Calculated properties

PBEsol+D3(BJ) run on rhombohedral zinc oxide (R3m, no. 160), +1.5% uniaxial deformation along [0001] finished: energy relative to the unstrained cell = 0.598 meV/atom, uniaxial stress, positive in tension = 1.561 GPa
r2SCAN run on SrRu2O6 (P-31m), +1.6% biaxial strain in the (10-10) plane, other dimensions held finished: energy relative to the unstrained cell = 4.522 meV/atom, mean in-plane stress, positive in tension = 3.264 GPa
MACE-MPA-0 (machine-learned potential) run on monoclinic calcium vanadium oxide Ca5VO6 (C2/m, no. 12), -2% uniaxial deformation along [010] (remark: not the ground state) finished: energy relative to the unstrained cell = 3.086 meV/atom, uniaxial stress, positive in tension = -3.677 GPa
r²SCAN+D3(BJ) run on Ca2In2S5 (P-3m1), +0.8% biaxial strain in the (0001) plane finished: energy relative to the unstrained cell = 0.973 meV/atom, mean in-plane stress, positive in tension = 0.777 GPa
r²SCAN+D3(BJ) run on trigonal hafnium platinum selenide Hf3PtSe8 (P-3m1, no. 164), biaxial ε∥ = +0.8%, (0001) plane finished: energy relative to the unstrained cell = 1.494 meV/atom, mean in-plane stress, positive in tension = 1.221 GPa
r2SCAN run on zinc blende beryllium oxide, biaxial ε∥ = -1.5%, (001) plane finished: energy relative to the unstrained cell = 4.065 meV/atom, mean in-plane stress, positive in tension = -6.055 GPa
HSE06 run on cubic intermetallic Co2ZnSn (Fm-3m, no. 225), biaxial ε∥ = +1.6%, (110) plane (remark: doubtful) finished: energy relative to the unstrained cell = 3.574 meV/atom, mean in-plane stress, positive in tension = 2.120 GPa
BEEF-vdW run on tetragonal BaTeSe2 (P4mm, no. 99), biaxial ε∥ = +2%, (001) plane finished: energy relative to the unstrained cell = 9.402 meV/atom, mean in-plane stress, positive in tension = 2.211 GPa